Calculated properties

amorphous indium gallium zinc oxide with an atomic ratio of In:Ga:Zn = 4:2:3, O atom (bonded to 3 In and 1 Zn; 3.06 Å from the defect) at an O vacancy with one H 2.2 Å away (charge -1; as H on metal; the missing O was bonded to 2 In and 2 Ga; the metals nearest to the vacant site are In at 1.5 Å, Zn at 1.7 Å, In at 2.3 Å, Ga at 2.8 Å and Ga at 3.7 Å)
functional: LAK on r²SCAN geometries
remark: such values missed their lab check; a learned potential made the glass; metals trap two of the electrons, and in HSE06 such forms are almost never as stable as charge +1
quadrupole coupling C_Q of ¹⁷O: 1.86 MHz

amorphous indium gallium zinc oxide with an atomic ratio of In:Ga:Zn = 4:1:1, O atom (bonded to 2 In and 1 Zn; 3.68 Å from the defect) at interstitial H (charge +1; as a hydroxyl; nearest metals In at 2.6 Å, In at 2.7 Å, In at 2.7 Å, In at 3.0 Å and In at 3.1 Å)
functional: HSE06 on r²SCAN geometries
remark: such values missed their lab check; a learned potential made the glass; the sign means little, as η is near 1
quadrupole coupling C_Q of ¹⁷O: 5.27 MHz

amorphous In-Zn oxide (In:Zn = 5:1), O atom (bonded to 3 In; 3.92 Å from the defect) at interstitial H (charge -1; as H on metal; nearest metals In at 1.8 Å, In at 2.2 Å, In at 2.8 Å, In at 3.0 Å and In at 3.3 Å)
functional: r²SCAN
remark: such values missed their lab check; a learned potential made the glass; the structure isn't a minimum in HSE06; usually not the lowest form at this charge
quadrupole coupling C_Q of ¹⁷O: 2.84 MHz
field-gradient asymmetry η: 0.79

amorphous form of Ga₂O₃, O atom (bonded to 3 Ga at 1.82 to 2.00 Å) (the highest in coupling of 3 such), defect-free, quenched sample 8
functional: r²SCAN with semicore states
remark: such values missed their lab check; a learned potential made the glass
quadrupole coupling C_Q of ¹⁷O: 5.36 MHz

amorphous InGaZnO4, O atom (bonded to 2 In and 1 Ga; 3.84 Å from the defect) at interstitial H (charge +1; as a hydroxyl; nearest metals Ga at 2.6 Å, In at 2.7 Å, In at 2.7 Å, Ga at 3.0 Å and Zn at 3.4 Å)
functional: r²SCAN
remark: such values missed their lab check; a learned potential made the glass; includes a lasting rearrangement of the glass
quadrupole coupling C_Q of ¹⁷O: 5.14 MHz
field-gradient asymmetry η: 0.14

amorphous In-Ga oxide (In:Ga = 2:1), O atom (bonded to 3 In and 1 Ga; 3.24 Å from the defect) at an O vacancy (charge +2; the missing O was bonded to 2 In and 1 Ga; nearest metals Ga at 2.0 Å, In at 2.3 Å, In at 2.5 Å, Ga at 2.7 Å and In at 3.0 Å)
functional: r²SCAN
remark: such values missed their lab check; a learned potential made the glass
quadrupole coupling C_Q of ¹⁷O: 1.64 MHz
field-gradient asymmetry η: 0.78

amorphous indium gallium zinc oxide with an atomic ratio of In:Ga:Zn = 3:1:2, O atom (bonded to 3 In; 2.61 Å from the defect) at an O vacancy with one H 2.3 Å away (charge -1; as H on metal; the missing O was bonded to 3 In and 1 Ga; the metals nearest to the vacant site are Ga at 1.8 Å, In at 2.1 Å, In at 2.3 Å, In at 2.7 Å and Zn at 3.0 Å)
functional: r²SCAN
remark: such values missed their lab check; a learned potential made the glass; the structure isn't a minimum in HSE06; it may ionize in a larger cell; metals trap two of the electrons, and in HSE06 such forms are almost never as stable as charge +1
quadrupole coupling C_Q of ¹⁷O: 3.95 MHz
field-gradient asymmetry η: 0.42

amorphous gallium-zinc oxide (1:1 Ga:Zn), O atom (bonded to 2 Ga and 1 Zn; 3.14 Å from the defect) at interstitial H (charge +1; as a hydroxyl; nearest metals Zn at 2.5 Å, Ga at 2.5 Å, Ga at 2.5 Å, Ga at 2.6 Å and Zn at 2.8 Å)
functional: HSE06 on r²SCAN geometries
remark: such values missed their lab check; a learned potential made the glass; includes a lasting rearrangement of the glass
quadrupole coupling C_Q of ¹⁷O: 5.30 MHz

amorphous indium-gallium oxide (1:5 In:Ga), O atom (bonded to 1 In and 2 Ga at 1.81 to 2.11 Å), defect-free, quenched sample 3
functional: LAK on r²SCAN geometries
remark: such values missed their lab check; a learned potential made the glass
quadrupole coupling C_Q of ¹⁷O: 4.71 MHz

amorphous indium-gallium oxide (1:2 In:Ga), O atom (bonded to 1 In and 2 Ga; to 2 In and 1 Ga without the defect; 3.91 Å from the defect) at interstitial H (charge -1; as a hydroxyl; nearest metals Ga at 2.3 Å, In at 2.5 Å, In at 2.5 Å, In at 2.8 Å and Ga at 3.1 Å)
functional: r²SCAN
remark: such values missed their lab check; a learned potential made the glass; metals trap two of the electrons, and in HSE06 such forms are almost never as stable as charge +1; includes a lasting rearrangement of the glass
quadrupole coupling C_Q of ¹⁷O: 3.96 MHz
field-gradient asymmetry η: 0.81

amorphous In-Ga oxide (In:Ga = 3:1), O atom (bonded to 4 In; 3.04 Å from the defect) at an O vacancy with one H 2.3 Å away (charge -1; as H on metal; the missing O was bonded to 4 In; the metals nearest to the vacant site are Ga at 1.6 Å, In at 2.2 Å, In at 2.3 Å, In at 2.6 Å and In at 3.7 Å)
functional: r²SCAN
remark: such values missed their lab check; a learned potential made the glass; it may ionize in a larger cell; metals trap two of the electrons, and in HSE06 such forms are almost never as stable as charge +1
quadrupole coupling C_Q of ¹⁷O: 1.64 MHz
field-gradient asymmetry η: 0.48

amorphous indium gallium zinc oxide with an atomic ratio of In:Ga:Zn = 1:4:1, O atom (bonded to 1 In, 2 Ga and 1 Zn; 3.25 Å from the defect) at an O vacancy holding one H (charge -1; as H on metal; the missing O was bonded to 3 Ga; nearest metals Ga at 1.5 Å, Ga at 2.1 Å, Ga at 2.4 Å, Ga at 3.7 Å and Ga at 3.8 Å)
functional: LAK on r²SCAN geometries
remark: such values missed their lab check; a learned potential made the glass; metals trap two of the electrons, and in HSE06 such forms are almost never as stable as charge +1
quadrupole coupling C_Q of ¹⁷O: 2.98 MHz

amorphous gallium-zinc oxide (5:1 Ga:Zn), O atom (bonded to 3 Ga; 2.50 Å from the defect) at an O vacancy (charge +2; the missing O was bonded to 3 Ga; nearest metals Ga at 1.9 Å, Ga at 2.2 Å, Ga at 2.3 Å, Ga at 3.0 Å and Ga at 3.5 Å)
functional: HSE06 on r²SCAN geometries
remark: such values missed their lab check; a learned potential made the glass
quadrupole coupling C_Q of ¹⁷O: 4.63 MHz

amorphous indium gallium zinc oxide with an atomic ratio of In:Ga:Zn = 10:1:1, O atom (bonded to 4 In; 3.79 Å from the defect) at interstitial H (charge -1; as a hydroxyl; nearest metals Ga at 2.7 Å, Zn at 2.7 Å, In at 2.8 Å, In at 3.0 Å and In at 3.2 Å)
functional: r²SCAN
remark: such values missed their lab check; a learned potential made the glass; it may ionize in a larger cell; metals trap two of the electrons, and in HSE06 such forms are almost never as stable as charge +1; includes a lasting rearrangement of the glass
quadrupole coupling C_Q of ¹⁷O: -2.37 MHz
field-gradient asymmetry η: 0.40

amorphous In-Zn oxide (In:Zn = 1:3), O atom (bonded to 2 In and 2 Zn; 2.65 Å from the defect) at an O vacancy with one H 2.1 Å away (charge -1; as H on metal; the missing O was bonded to 2 In and 2 Zn; the metals nearest to the vacant site are Zn at 1.7 Å, In at 2.0 Å, Zn at 2.3 Å, In at 2.6 Å and Zn at 2.6 Å)
functional: r²SCAN
remark: such values missed their lab check; a learned potential made the glass; it may ionize in a larger cell; metals trap two of the electrons, and in HSE06 such forms are almost never as stable as charge +1
quadrupole coupling C_Q of ¹⁷O: -2.81 MHz
field-gradient asymmetry η: 0.83

amorphous In-Ga-Zn oxide (In:Ga:Zn = 1:1:4), O atom (bonded to 1 In, 1 Ga and 1 Zn; 3.34 Å from the defect) at an O vacancy with one H 3.0 Å away (charge -1; as H on metal; the missing O was bonded to 1 In and 2 Zn; the metals nearest to the vacant site are In at 1.5 Å, Zn at 1.7 Å, Zn at 2.6 Å, Ga at 3.1 Å and Zn at 3.1 Å)
functional: HSE06 on r²SCAN geometries
remark: such values missed their lab check; a learned potential made the glass; metals trap two of the electrons, and in HSE06 such forms are almost never as stable as charge +1
quadrupole coupling C_Q of ¹⁷O: 4.89 MHz

amorphous indium-zinc oxide (1:2 In:Zn), O atom (bonded to 1 In and 3 Zn; 3.92 Å from the defect) at interstitial H (charge -1; as a hydroxyl; nearest metals Zn at 2.3 Å, In at 2.4 Å, Zn at 2.5 Å, Zn at 2.6 Å and In at 3.1 Å)
functional: r²SCAN
remark: such values missed their lab check; a learned potential made the glass; it may ionize in a larger cell; metals trap two of the electrons, and in HSE06 such forms are almost never as stable as charge +1; includes a lasting rearrangement of the glass; the sign means little, as η is near 1
quadrupole coupling C_Q of ¹⁷O: 3.03 MHz
field-gradient asymmetry η: 0.98

amorphous indium-zinc oxide (1:1 In:Zn), O atom (bonded to 1 In and 3 Zn; 3.28 Å from the defect) at an O vacancy holding one H (charge +1; as H on metal; the missing O was bonded to 1 In and 2 Zn; nearest metals Zn at 1.7 Å, Zn at 1.9 Å, In at 2.2 Å, Zn at 3.3 Å and Zn at 3.5 Å)
functional: r²SCAN
remark: such values missed their lab check; a learned potential made the glass
quadrupole coupling C_Q of ¹⁷O: -2.57 MHz
field-gradient asymmetry η: 0.44

amorphous Ga-Zn oxide (Ga:Zn = 1:5), O atom (bonded to 1 Ga and 3 Zn; 3.56 Å from the defect) at interstitial H (charge +1; as a hydroxyl; nearest metals Zn at 2.3 Å, Zn at 2.3 Å, Zn at 2.5 Å, Zn at 2.6 Å and Zn at 2.6 Å)
functional: r²SCAN
remark: such values missed their lab check; a learned potential made the glass; the sign means little, as η is near 1
quadrupole coupling C_Q of ¹⁷O: -2.47 MHz
field-gradient asymmetry η: 0.97

amorphous indium gallium zinc oxide with an atomic ratio of In:Ga:Zn = 3:2:1, O atom (bonded to 2 In and 1 Ga; 2.57 Å from the defect) at an O vacancy with one H 2.4 Å away (charge -1; as H on metal; the missing O was bonded to 1 In, 1 Ga and 2 Zn; the metals nearest to the vacant site are In at 1.7 Å, In at 1.9 Å, Ga at 2.5 Å, In at 2.5 Å and In at 3.4 Å)
functional: r²SCAN
remark: such values missed their lab check; a learned potential made the glass; it may ionize in a larger cell; metals trap two of the electrons, and in HSE06 such forms are almost never as stable as charge +1
quadrupole coupling C_Q of ¹⁷O: 5.30 MHz
field-gradient asymmetry η: 0.39

amorphous indium-zinc oxide (2:1 In:Zn), O atom (bonded to 3 In and 1 Zn at 2.07 to 2.25 Å), defect-free, quenched sample 3
functional: LAK on r²SCAN geometries
remark: such values missed their lab check; a learned potential made the glass
quadrupole coupling C_Q of ¹⁷O: -2.21 MHz

amorphous indium gallium zinc oxide with an atomic ratio of In:Ga:Zn = 5:1:6, O atom (bonded to 1 Ga and 2 Zn; 3.08 Å from the defect) at interstitial H (charge +1; as a hydroxyl; nearest metals Zn at 2.4 Å, Ga at 2.5 Å, In at 2.7 Å, In at 2.7 Å and In at 3.0 Å)
functional: HSE06 on r²SCAN geometries
remark: such values missed their lab check; a learned potential made the glass; includes a lasting rearrangement of the glass
quadrupole coupling C_Q of ¹⁷O: 4.79 MHz

amorphous indium gallium zinc oxide with an atomic ratio of In:Ga:Zn = 1:1:2, O atom (bonded to 2 In and 2 Zn; 3.50 Å from the defect) at an O vacancy (charge +2; the missing O was bonded to 1 Ga and 3 Zn; nearest metals Zn at 1.7 Å, Zn at 2.4 Å, Ga at 2.4 Å, Zn at 3.0 Å and Ga at 3.3 Å)
functional: LAK on r²SCAN geometries
remark: such values missed their lab check; a learned potential made the glass; includes a lasting rearrangement of the glass
quadrupole coupling C_Q of ¹⁷O: -2.19 MHz

amorphous In-Ga-Zn oxide (In:Ga:Zn = 1:3:2), O atom (bonded to 2 Ga and 1 Zn; 2.97 Å from the defect) at interstitial H (charge -1; as H on metal; nearest metals Zn at 1.8 Å, In at 2.0 Å, Zn at 2.0 Å, Ga at 3.1 Å and Zn at 3.6 Å)
functional: LAK on r²SCAN geometries
remark: such values missed their lab check; a learned potential made the glass; usually not the lowest form at this charge; includes a lasting rearrangement of the glass
quadrupole coupling C_Q of ¹⁷O: 5.37 MHz